[r2SCAN+U] Y3MoO7 (C2221), (011) surface: ΔE_H* (anion site) = -0.91 eV
[r2SCAN] O5 Pb1 Si1 Sr1(100) (C2/c), on: anion: ΔE_H* (anion site) = -1.36 eV
[r2SCAN+U] Ga1 O16 Sr8 V3(001) (C2/m), on: anion: ΔE_H* (anion site) = -0.96 eV
[r2SCAN+U] Ca8 Cr7 Nb1 O32(120) (I222), on: anion: ΔE_H* (anion site) = -2.91 eV
[r2SCAN+U] O9 Th2 V2(100) (Cmce), on: anion: ΔE_H* (anion site) = -0.06 eV
[r2SCAN+U] Ni2Mo3O12 (C2/c), (100) surface, on: anion: ΔE_H* (anion site) = -2.21 eV
[r2SCAN+U] Cr2MoO6 (Pbcn), (130) surface, on: anion: ΔE_H* (anion site) = -1.55 eV
[r2SCAN+U] InWO4 (Cmmm), (100) surface, on: anion: ΔE_H* (anion site) = -0.77 eV
[r2SCAN+U] Ba1 O15 V10(210) (Cmce): ΔE_H* (anion site) = -0.06 eV
[r2SCAN+U] Cu1 La8 Ni3 O16(110) (C2/m), on: anion: ΔE_H* (anion site) = -0.89 eV
[r2SCAN] Bi1 Cu1 O12 Sr3 Ti3(10-10) (R3c), on: anion: ΔE_H* (anion site) = -2.26 eV
[r2SCAN] Ba3Ir2O9 (R-3m), (0001) surface, on: anion: ΔE_H* (anion site) = -0.97 eV
[r2SCAN+U] Mo1 O6 Y2(42-1) (C2/c), on: anion: ΔE_H* (anion site) = -1.25 eV
[r2SCAN+U with 1 eV on Fe] Ca2 Fe1 Li4 O8 Si1(001) (P-42m), on: anion, u: Fe 1: ΔE_H* (anion site) = -1.57 eV
[r2SCAN+U] Mg1 Ni2 O4(001) (Imma), on: anion: ΔE_H* (anion site) = -1.87 eV
[r2SCAN] YBiO4 (P2/c), (111) surface, on: anion: ΔE_H* (anion site) = -2.40 eV
[r2SCAN+U] spinel MnO2(100), on: anion: ΔE_H* (anion site) = -2.27 eV
[r2SCAN] Gd2Mo3O12 (Pba2), (001) surface: ΔE_H* (anion site) = 0.58 eV
[r2SCAN+U] Ba5 O14 V5(201) (P-3m1): ΔE_H* (anion site) = -0.22 eV
[r2SCAN] Ba4IrO7 (C2), (100) surface: ΔE_H* (anion site) = -1.28 eV